monoclinic ZrVSe4 (P2_1, monoclinic), neutral point defect Zr_V, 24-atom cell, chemical potentials of the pure elements by DFT (r2SCAN) (remark: doubtful: it includes the strain energy of another functional's geometry) -> E_f -1.90 eV
tetragonal In6AlSb7 (I-4m2, tetragonal), neutral point defect Va_In (site 3 of 3), 28-atom cell, chemical potentials of the pure elements by DFT (r2SCAN) -> E_f 3.05 eV
orthorhombic Fe3Pd5 (Cmmm, orthorhombic), neutral point defect Pd_Fe (next to 2 Fe and 10 Pd), 32-atom supercell, Fe-rich conditions by PET-OMat-S (machine-learned potential) -> E_f 0.06 eV
monoclinic In6PAs2Sb3 (Cm, monoclinic), neutral point defect Va_As (site 2 of 2), 24-atom cell, chemical potentials of the pure elements by DFT (r2SCAN) -> E_f 2.50 eV
monoclinic VSnS4 (P2/c, monoclinic), neutral point defect Va_S (next to 2 Sn and 1 V), 24-atom cell, chemical potentials of the pure elements by HSE06+D3(BJ) (remark: doubtful: it includes the strain energy of another functional's geometry) -> E_f 0.02 eV
monoclinic ZnAl4O7 (C2/c, monoclinic), neutral point defect H_i, 48-atom cell, chemical potentials of the pure elements by TM (remark: doubtful: it includes the strain energy of another functional's geometry) -> E_f 2.58 eV
monoclinic W5MoIr5Cu (Pm, monoclinic), neutral point defect Ir_W (site 3 of 5), 24-atom cell, chemical potentials of the pure elements by r²SCAN+SOC -> E_f -0.18 eV
triclinic AuSnAs (P1, triclinic), neutral point defect Sn_As, 36-atom cell, chemical potentials of the pure elements by PET-MAD-S 1.6 (machine-learned potential) -> E_f 0.30 eV